Calculated properties

Task: estimate the r²SCAN on r²SCAN+rVV10 geometries result for the reaction Al-O + NH3 → Al-NH2 + H-O of one molecule with one Al-O bond in amorphous Al3O3N (at one 1.98 Å bond picked for a low transition state, with the attacked Al bonded to 4 O and 1 N, and the leaving O to 3 Al at angles of 89° and 138° to the bond) (remark: the same calculation in r2SCAN+rVV10 missed its lab check on reaction energies; a learned potential made the glass; other bonds change too; the search is unsure in glasses with a metal; the attacked bond doesn't fully break).
Answer: E(product) − E(empty glass) − E(free molecule) 0.74 eV

Q: What does LAK on r²SCAN geometries give for an O atom (bonded to 1 Ga and 3 Zn; 3.30 Å from the defect) at an O vacancy (charge +2; the missing O was bonded to 2 Ga and 1 Zn; nearest metals Ga at 1.9 Å, Zn at 2.0 Å, Ga at 2.7 Å, Ga at 3.3 Å and Zn at 3.4 Å) in amorphous Ga-Zn oxide (Ga:Zn = 1:1) (remark: such values missed their lab check; a learned potential made the glass)?
A: The ¹⁷O quadrupolar coupling constant C_Q is -1.34 MHz.

Task: estimate the r²SCAN+rVV10 result for a free-standing (001) film of 6 cation layers cut from polar orthorhombic (Pca21) Hf0.5Zr0.5O2 (polar axis c, Hf and Zr in alternate planes, with 3 H2O taken up on each face per 26 Å² cell, faces named by its polarization as cut) (remark: not checked against measurements; the film left that phase as it relaxed, and what it became depends on the search).
Answer: out-of-plane distance between metal-ion layers 3 and 4, numbered from the positively poled face 2.812 angstrom

Q: What does transition-state theory on r²SCAN+rVV10 give for the reaction Ge-O + HCl → Ge-Cl + H-O of one molecule with one Ge-O bond in GeO₂ in non-crystalline form (one bond chosen as representative, 1.74 Å long, coordination 4 O at the attacked Ge and 2 Ge at the leaving O, angle at that O 127°) (remark: not checked against measurements; a learned potential made the glass; other bonds change too; rough, as the saddle's unstable mode wasn't resolved; the attacked bond doesn't fully break; a higher saddle may lie on the way; no tunnelling or back reaction)?
A: The log₁₀ A (pre-exponential factor A in s⁻¹, with zero-point correction, 25 °C) is 9.6, the log10 of the first-order rate constant in s⁻¹ at 400 °C for a molecule adjacent to the bond is 3.1, the log10 of the reaction rate per bond in s⁻¹ at 400 °C, in equilibrium with the gas at 1 bar is -0.3, the log₁₀ A (pre-exponential factor A in s⁻¹, with zero-point correction, 400 °C) is 10.3, the log10 of the first-order rate constant in s⁻¹ at 900 °C for a molecule adjacent to the bond is 6.3 and the log10 of the reaction rate per bond in s⁻¹ at 900 °C, in equilibrium with the gas at 1 bar is 2.0.

Q: What does DLPNO-CCSD(T)/CBS//B3LYP-D4 plus ωB97M-V/SMD solvation give for aqueous Si-O scission with H₃PO₄ as the etching species (Si(OH)₂F-OSiH₃ cluster for SiO₂) (no added explicit water, 1 mol L⁻¹ etchant, associative reaction path) (remark: this method missed its lab check)?
A: The ΔG_RC relative to isolated reactants (T = 25 °C) is 15.2 kJ/mol, the free energy of the Si–O bond-forming transition state TS1 relative to the isolated reactants at 25 °C is 43.8 kJ/mol, the Gibbs free energy of the first intermediate (adduct) relative to the separated reactants at 25 °C is 38.9 kJ/mol, the Gibbs free energy change from the isolated reactants to the second transition state (hydrogen transfer) at 25 °C is 67.4 kJ/mol, the Gibbs free energy change from the separated reactants to the second intermediate, an adduct, at 25 °C is 59.6 kJ/mol and the relative Gibbs energy of TS3 (Si-O scission, 25 °C, separated reactants = 0) is 60.6 kJ/mol.

Task: estimate the LAK on r²SCAN geometries result for diamond (Fd-3m) with Sb_C defects at a concentration of 2.8×10²¹ cm⁻³ (site fraction 1.56%) (neutral dopants on a regular lattice, r2SCAN cell of the dopant-free crystal, SOC off) (remark: not checked against measurements).
Answer: energy of the lowest split conduction-band-edge level in the doped crystal relative to the undoped edge -0.326 eV, spectral weight carried by the lowest level arising from the conduction-band-edge splitting 48 %, shift of the second-lowest split CBM level upon doping -0.064 eV and spectral weight of the second-lowest level of the split conduction band edge 46 %

Q: What does r²SCAN + harmonic transition-state theory give for a vacant O site near the interface of orthorhombic-phase HfO₂(100) on amorphous SiO₂ (5.0 Å into the amorphous SiO2 from interface 1, total charge 0, reaction: Si-Si + H2 → Si-H + H-Si) (remark: one path at one site in one model; may include a change elsewhere in the stack; only H's modes are counted; no tunnelling; not checked against measurements)?
A: The forward H/D kinetic isotope effect at 125 °C is 1.6, the forward H/D kinetic isotope effect at 400 °C is 1.8, the k_r,H/k_r,D at 125 °C is 2.6 and the k_r,H/k_r,D at 400 °C is 1.9.

Q: What does RPBE at r²SCAN's lattice give for B on Si's site next to interstitial O in 4H-SiC [P63mc] (4H polytype, charge -1, Cs symmetry, local vibrational mode: the highest of 5, shared by the defect's O and B)?
A: The harmonic frequency is 1196 cm^-1.

Q: What does LAK on r²SCAN geometries give for a Zn atom (bonded to 5 O; 2.62 Å from the defect) at an O vacancy with one H 3.7 Å away (charge -1; as H on metal; the missing O was bonded to 1 In, 1 Ga and 1 Zn; the metals nearest to the vacant site are In at 2.2 Å, In at 2.6 Å, Ga at 3.3 Å, Zn at 3.6 Å and Ga at 3.8 Å) in amorphous In-Ga-Zn oxide (In:Ga:Zn = 2:1:1) (remark: such values missed their lab check; a learned potential made the glass; it may ionize in a larger cell; metals trap two of the electrons, and in HSE06 such forms are almost never as stable as charge +1; includes a lasting rearrangement of the glass)?
A: The C_Q(⁶⁷Zn) is 22.7 MHz.

Task: estimate the r²SCAN+rVV10 result for Cl/CoSi₂(111) (Si-Co-Si trilayer termination) at 3.6 Cl nm⁻², from the clean surface (simulation cell with a 1.10 nm² cross-section parallel to the surface).
Answer: mean atoms-in-molecules (AIM) charge by Bader partitioning for added Cl with Si coordination number 1 -0.76 e and mean Cl-Si bond length for added Cl bonded to 1 Si 2.065 angstrom

Task: estimate the G0W0@ωB97X-D3(BJ)//ωB97X-D3(BJ) result for gaseous Pd(NH2)(hfac) (name: amido(hexafluoroacetylacetonato)palladium) (remark: not checked against measurements).
Answer: vertical ionization energy from occupied level 19 (counted from the HOMO, degenerate levels as one) 17.6 eV, vertical ionization energy from occupied level 20 (counted from the HOMO, degenerate levels as one) 18.6 eV, vertical ionization energy from occupied level 21 (counted from the HOMO, degenerate levels as one) 18.7 eV, vertical ionization energy from occupied level 22 (counted from the HOMO, degenerate levels as one) 20.6 eV, vertical ionization energy from occupied level 23 (counted from the HOMO, degenerate levels as one) 21.2 eV and vertical ionization energy from occupied level 24 (counted from the HOMO, degenerate levels as one) 22.2 eV

Q: What does r²SCAN on HSE06 geometries give for a S_As-O_As pair in AsGa (spin-1/2 center with charge +1, near-Cs symmetry) (remark: this charge is never the stable one)?
A: The total spin population on the As atoms is 0.30 electrons, the total spin population on the Ga atoms is 0.56 electrons, the total spin population on the O atoms is 0.08 electrons and the total spin population on the S atoms is 0.06 electrons.

Task: estimate the LAK on r²SCAN geometries result for the P6₃mc phase of InN with 2.78% of its indium atoms replaced by silicon (8.9×10²⁰ cm⁻³) (neutral dopants on a regular lattice, r2SCAN cell of the dopant-free crystal, SOC off) (remark: not checked against measurements).
Answer: penetration of the Fermi level into the conduction band 1.496 eV

Q: What does HSE give for Al on Hf's site next to N on O's site in HfO2 [Pca21] (charge +1, spin 1/2, on the O site with 3 Hf at a mean 2.10 Å, about C1 symmetry, nucleus: O with 3 Hf at 2.03 to 2.13 Å, 2.59 Å from the atom with the most spin) (remark: the electron may be partly the host's own)?
A: The Fermi contact hyperfine coupling a_iso of ¹⁷O is -9.83 MHz, the ¹⁷O anisotropic hfi parameter (A∥ − a)/2 is -5.26 MHz, the ¹⁷O quadrupole coupling constant is 1.79 MHz, the quadrupole asymmetry parameter is 0.25, the integrated spin magnetization in the atom's Voronoi volume is 0.030 electrons and the s contribution to the site's PAW-sphere spin magnetisation is 0.001 electrons.

Task: estimate the HSE result for a C_O center in monoclinic O₂Zr [P2₁/c, #14] (4-coordinate O site, mean O–Zr bond length 2.21 Å, spin-only moments 0 μB (charge 0) and 1 μB (charge -1), charge 0 in a higher-lying local minimum) (remark: one charge is never the lowest (negative U); a lower electronic state was found; one vibration describes it poorly; such values missed their lab check).
Answer: Huang–Rhys factor in charge state 0, starting from the geometry of charge state -1 31, effective phonon energy at charge 0, 0/-1 configuration coordinate 50 meV and effective phonon energy at charge -1, 0/-1 configuration coordinate 38 meV

Task: estimate the r²SCAN+rVV10 result for the reaction Cu* + Cl* + Htfac(g) → Cu(tfac)* + HCl(g) (tfac = trifluoroacetylacetonate) at a top Cu atom (originally bonded to 3 Cl) on CuCl(110) (simulation cell with a 1.60 nm² cross-section parallel to the surface) (remark: not checked against measurements; the whole slab distorted, so it may not be the real surface).
Answer: reaction energy of the ligand uptake step 0.53 eV

Task: estimate the rev-vdW-DF2 result for zinc ad-atom on a single freestanding sheet of 2H-phase WSe₂ (remark: not checked against measurements).
Answer: ΔH_f for q = 0 with hcp Zn as the reservoir 0.95 eV

Task: estimate the rev-vdW-DF2 result for the reaction CoCp(CO)2* → Co(cyclo[CCHCHCHCH])(CO)2* + H* on Co/Si-terminated CoSi(100) precovered with 20.5 Co per nm² (1.56 nm² of surface per periodic cell).
Answer: d(C–H) at the transition state for the bond being cleaved 1.69 angstrom, TS imaginary mode frequency with a frozen slab (absolute value) 532 cm^-1, net charge on the adsorbate at the saddle point (Bader partitioning) -1.81 e and ZPE correction to E_a,fwd -0.17 eV

Q: What does HSE give for Se on N's site in beta-Si3N4 [P63/m] (charge +2, spin 1/2, on the N site with 3 Si at a mean 1.73 Å, about C3h symmetry, nucleus: N with 3 Si at 1.78 Å, 2.75 Å from the atom with the most spin, mean of 2 alike)?
A: The ¹⁴N isotropic hyperfine coupling constant is 19.9 MHz, the ¹⁴N anisotropic hyperfine constant b (A∥ = a + 2b) is 10.1 MHz, the e²Qq/h (¹⁴N) is -0.98 MHz, the quadrupole asymmetry parameter is 0.00, the integrated spin magnetization in the atom's Voronoi volume is 0.185 electrons and the s contribution to the site's PAW-sphere spin magnetisation is 0.009 electrons.

Q: What does HSE06 on r²SCAN geometries give for an O atom (bonded to 2 In and 1 Ga; 3.29 Å from the defect) at an O vacancy (charge 0; the missing O was bonded to 2 In and 1 Ga; nearest metals Ga at 1.6 Å, In at 1.7 Å, In at 2.7 Å, In at 2.9 Å and Ga at 3.4 Å) in amorphous In-Ga-O with In:Ga = 1:2 (remark: such values missed their lab check; a learned potential made the glass)?
A: The ¹⁷O quadrupolar coupling constant C_Q is 6.00 MHz.

Task: estimate the r²SCAN result for a free-standing 0.78 nm thick (111) film of AlOs [Pm3̄m, #221] (9 atomic layers, Al-terminated on both sides, T = 300 K, transport along [101̄]) (remark: not checked against measurements).
Answer: ballistic conductance per unit width G/W 7.72 G₀/nm, area-normalized ballistic conductance 0.768 ×10¹⁵ S/m², specific ballistic conductance (G/A) divided by its bulk value 0.565 and fraction of bulk conductivity at the same constant scattering time 0.266

Task: estimate the binary-encounter-Bethe (BEB) theory on G0W0 levels//ωB97X-D3(BJ) result for gaseous MoCl4(OH) (name: tetrachloro(hydroxo)molybdenum) (remark: not checked against measurements).
Answer: total ionisation cross section σ_ion for 10 eV electrons 0.0270 Å², total ionisation cross section σ_ion for 12 eV electrons 0.390 Å², total ionisation cross section σ_ion for 15 eV electrons 2.84 Å², total ionisation cross section σ_ion for 20 eV electrons 7.81 Å², total ionisation cross section σ_ion for 30 eV electrons 14.3 Å² and total ionisation cross section σ_ion for 50 eV electrons 19.4 Å²

Task: estimate the r²SCAN + Landauer transport result for cobalt incorporated on aluminum sites at the Σ9 symmetric tilt GB (plane (221), rotation axis [11̄0]) in CsCl-type NiAl (areal solute density 1.35 atoms/nm²) (remark: this method missed its lab check on pure metals' clean boundaries; a lower structure may exist; what a magnetic solute adds depends strongly on the functional; may not be converged).
Answer: specific resistance, ↑ spin channel only 2.21 fΩ m² and spin-down specific resistance 2.58 fΩ m²

Q: What does r²SCAN+rVV10 give for the rock-salt phase of Al₀.₆₇Sc₀.₃₃N containing 2.08 at.% Hf (cation basis) and 2.08 at.% C (anion basis) (unstressed, disorder represented by a single Al₃₁Sc₁₆HfCN₄₇ quasirandom cell)?
A: The mean Bader charge on Al atoms is 2.52 e, the mean Bader charge on Sc atoms is 1.89 e, the mean Bader charge on Hf atoms is 2.31 e, the mean Bader charge on N atoms is -2.30 e and the mean Bader charge on C atoms is -2.73 e.

Task: estimate the LAK on r²SCAN geometries result for an O atom (bonded to 3 In and 1 Zn; 2.96 Å from the defect) at interstitial H (charge -1; as a hydroxyl; nearest metals Zn at 2.4 Å, Zn at 2.5 Å, In at 2.7 Å, In at 3.0 Å and Zn at 3.1 Å) in amorphous In-Ga-Zn oxide (In:Ga:Zn = 5:1:3) (remark: such values missed their lab check; a learned potential made the glass; it may ionize in a larger cell; metals trap two of the electrons, and in HSE06 such forms are almost never as stable as charge +1).
Answer: ¹⁷O quadrupolar coupling constant C_Q -2.68 MHz

Task: estimate the r²SCAN result for a Pᵢ center in HfN [Fm3̄m, #225] (most stable, P replaces an N atom and kicks it out, 1 N around P, host N displaced off lattice sites).
Answer: shortest P-N interatomic distance 1.70 angstrom and distance from P to the nearest ideal N lattice site (vacant) 0.03 angstrom

Task: estimate the r²SCAN result for an O atom (bonded to 3 Ga; 2.44 Å from the defect) at interstitial H (charge -1; as a hydroxyl; nearest metals Ga at 2.4 Å, Ga at 2.5 Å, Ga at 2.6 Å, Ga at 2.6 Å and Ga at 2.9 Å) in am-Ga₂O₃ (remark: not checked against measurements; a learned potential made the glass; metals trap two of the electrons; includes a lasting rearrangement of the glass; without the cell's charged background, about 0.2 eV higher per unit of positive charge; with the core hole its sign may differ).
Answer: initial-state O 1s binding energy relative to the average for oxygen in the defect-free film -0.04 eV and initial-state O 1s core-level binding energy shift relative to the same atom in the defect-free structure -0.54 eV

Q: What does transition-state theory on r²SCAN+rVV10 give for the etch step (*Ge)(*GeH)GeF2 + HF(g) → (*GeH)GeF3 + *GeH (HF breaking the Ge-Ge back bond; once the site has reacted with 1 HF) on H-Ge(110) surface with each top Ge atom singly terminated (computational cell spanning 1.36 nm² in the surface plane) (remark: this method missed its lab check on barriers; a higher saddle may lie on the way)?
A: The base-10 logarithm of the reaction rate in s⁻¹ per unoccupied site, starting from the gaseous reactant at 1 Torr and 25 °C is -15.3, the base-10 logarithm of the reaction rate in s⁻¹ per unoccupied site, starting from the gaseous reactant at 1 Torr and 250 °C is -7.5, the base-10 logarithm of the reaction rate in s⁻¹ per unoccupied site, starting from the gaseous reactant at 1 Torr and 600 °C is -3.3, the log10 of the elementary-step rate constant in s⁻¹ from the adsorbed state at T = 25 °C is -12.1, the log10 of the elementary-step rate constant in s⁻¹ from the adsorbed state at T = 250 °C is -1.8 and the log10 of the elementary-step rate constant in s⁻¹ from the adsorbed state at T = 600 °C is 3.7.

Q: What does RPBE on rescaled rev-vdW-DF2 geometries give for inward hopping of O at the Ru (101̄0) facet (O coverage 14.4 nm⁻² (10 per cell), least strongly bound atom, lowest-energy adsorption site → lowest-energy subsurface site (depth ≤ 2.15 Å), others stay on the surface) (remark: not checked against measurements; metastable, as a structure with a displaced host atom lies lower)?
A: The overall ΔE‡ (no ZPE correction) is 0.82 eV.

Q: What does HSE06 on r²SCAN+rVV10 geometries give for layered hexagonal (held flat) GaN with Ca on 25% of the cation sites and Ge on 25% of the cation sites (stress-free, one quasi-random Ga24Ca12Ge12N48 cell) (remark: this method missed its lab check)?
A: The computed VBM–CBM gap (counting any defect levels) is 1.61 eV.

Task: estimate the GGA-PBEsol result for CdTe [F4̄3m, #216] (under uniaxial compression along [111], all other stress components relaxed).
Answer: true stress in compression at 12% strain 5.20 GPa, true stress in compression at 14% strain 5.87 GPa, true stress in compression at 16% strain 6.45 GPa, true stress in compression at 18% strain 7.01 GPa, true stress in compression at 20% strain 7.46 GPa and true stress in compression at 22% strain 7.88 GPa

Task: estimate the optB88-vdW//rev-vdW-DF2 result for the reaction Mo(C6H6)2(NH3)* → Mo(C6H6)2* + NH3* on Mo/N-terminated β-Mo2N(001) (remark: this method puts whole depositions too far uphill; an adsorbate's ring lies on the surface, and has nearly left its metal; an adsorbed state has a lower form, perhaps behind a barrier; the program warned about an electronic state).
Answer: ΔE_rxn (species adsorbed separately) 2.17 eV